{"compound": "TlCu3O2", "space_group": "P-3m1", "method": "HSE06 hybrid DFT", "calculated bandgap [eV]": 1.5}